{"compound": "a 5-layer stack of BN in Ab Bc Ab Bc Cb stacking", "system": "sites lettered from the bottom, anions in capitals", "method": "rev-vdW-DF2", "remark": "not checked against measurements", "interlayer distance between the facing atomic planes of layers 1 and 2 from the bottom [Å]": 3.272, "interlayer distance between the facing atomic planes of layers 2 and 3 from the bottom [Å]": 3.258, "interlayer distance between the facing atomic planes of layers 3 and 4 from the bottom [Å]": 3.259, "interlayer distance between the facing atomic planes of layers 4 and 5 from the bottom [Å]": 3.289}
{"compound": "5-layer stack of MoS2 in AbA CaC AbA CaC AcA stacking", "system": "stacking order: bottom → top, anions: uppercase", "method": "rev-vdW-DF2", "remark": "not checked against measurements", "interlayer distance between the facing atomic planes of layers 1 and 2 from the bottom [Å]": 3.019, "interlayer distance between the facing atomic planes of layers 2 and 3 from the bottom [Å]": 3.017, "interlayer distance between the facing atomic planes of layers 3 and 4 from the bottom [Å]": 3.017, "interlayer distance between the facing atomic planes of layers 4 and 5 from the bottom [Å]": 3.042}
{"compound": "4L WS₂ (AbA/BcB/CbC/BaB)", "system": "stacking order: bottom → top, anions: uppercase", "method": "optB86b-vdW", "remark": "not checked against measurements", "interlayer distance between the facing atomic planes of layers 1 and 2 from the bottom [Å]": 3.066, "interlayer distance between the facing atomic planes of layers 2 and 3 from the bottom [Å]": 3.072, "interlayer distance between the facing atomic planes of layers 3 and 4 from the bottom [Å]": 3.067}
{"compound": "3-layer stack of InSe in AbbA BaaB AbbA stacking", "system": "stacking order: bottom → top, anions: uppercase", "method": "LDA", "remark": "not checked against measurements", "interlayer distance between the facing atomic planes of layers 1 and 2 from the bottom [Å]": 2.953, "interlayer distance between the facing atomic planes of layers 2 and 3 from the bottom [Å]": 2.953}
{"compound": "stack of MoS2, WS2 and WS2 (bottom to top) in AbA BcB CaC stacking", "system": "stacking order: bottom → top, anions: uppercase, in-plane lattices: strained to match", "method": "LDA", "remark": "not checked against measurements", "interlayer distance between the facing atomic planes of layers 1 and 2 from the bottom [Å]": 2.918, "interlayer distance between the facing atomic planes of layers 2 and 3 from the bottom [Å]": 2.939}
{"compound": "5-layer stack of WSe2 in AbA CaC BcB CaC AcA stacking", "system": "stacking order: bottom → top, anions: uppercase", "method": "rev-vdW-DF2", "remark": "not checked against measurements", "interlayer distance between the facing atomic planes of layers 1 and 2 from the bottom [Å]": 3.185, "interlayer distance between the facing atomic planes of layers 2 and 3 from the bottom [Å]": 3.186, "interlayer distance between the facing atomic planes of layers 3 and 4 from the bottom [Å]": 3.187, "interlayer distance between the facing atomic planes of layers 4 and 5 from the bottom [Å]": 3.177}
{"compound": "4-layer MoSe₂ slab in the AbA CaC AbA BaB configuration", "system": "stacking order: bottom → top, anions: uppercase", "method": "LDA", "remark": "not checked against measurements", "interlayer distance between the facing atomic planes of layers 1 and 2 from the bottom [Å]": 3.044, "interlayer distance between the facing atomic planes of layers 2 and 3 from the bottom [Å]": 3.048, "interlayer distance between the facing atomic planes of layers 3 and 4 from the bottom [Å]": 3.046}
{"compound": "a 3-layer stack of GaSe in AbbA BccB CaaC stacking", "system": "sites lettered from the bottom, anions in capitals", "method": "rev-vdW-DF2", "remark": "not checked against measurements", "interlayer distance between the facing atomic planes of layers 1 and 2 from the bottom [Å]": 3.217, "interlayer distance between the facing atomic planes of layers 2 and 3 from the bottom [Å]": 3.217}
{"compound": "MoSe₂/MoSe₂/WSe₂ trilayer (bottom to top) with AbA CaC AbA stacking", "system": "stacking order: bottom → top, anions: uppercase, in-plane lattices: strained to match", "method": "r2SCAN+rVV10", "remark": "not checked against measurements", "interlayer distance between the facing atomic planes of layers 1 and 2 from the bottom [Å]": 3.250, "interlayer distance between the facing atomic planes of layers 2 and 3 from the bottom [Å]": 3.267}
{"compound": "3-layer stack of WSi2N4 in AbBcBbA BcCaCcB CbBaBbC stacking", "system": "stacking order: bottom → top, anions: uppercase", "method": "LDA", "remark": "not checked against measurements", "interlayer distance between the facing atomic planes of layers 1 and 2 from the bottom [Å]": 3.001, "interlayer distance between the facing atomic planes of layers 2 and 3 from the bottom [Å]": 2.851}